Simulation summary

r2SCAN+rVV10 gives CoGaTe3 (P-3m1) a ρ of 6.76 g cm⁻³, an energy relative to the most stable decomposition products of 62 meV per atom, a cohesive energy E_c of 3.33 eV/atom and a density of states at the Fermi level of 0.36 per eV per atom.